ordered Rb$_{0.75}$Na$_{0.25}$Br [Pm$\bar{3}$m, cubic]
functional: DFT-PBEsol
remark: doubtful: the cell and its end members may not have kept one structure
energy relative to the composition-weighted average of NaBr and RbBr in their Fm$\bar{3}$m forms: 47.33 meV per atom